Calculated properties

Na3Np3GeS8 in R-3m by HSE06 hybrid DFT -> calculated minimum direct energy gap 0.95 eV
trigonal Mg2O3Zn in P-3m1, #164 by GW (G₀W₀@r²SCAN) -> calculated minimum direct energy gap 6.05 eV, QP weight at the VBM 0.79, quasi-particle pole strength at the conduction band bottom 0.85, calculated band gap with SOC 5.93 eV, calculated minimum direct band gap with spin-orbit coupling 6.05 eV
orthorhombic Ca2SbZn in Amm2, #38 by r²SCAN+rVV10 -> ε1 at 633 nm 14, optical dielectric constant (imaginary part, 633 nm) 18
Sr5Ca3Mn7TiO24 in Cm by r²SCAN+U -> calculated band gap 0.98 eV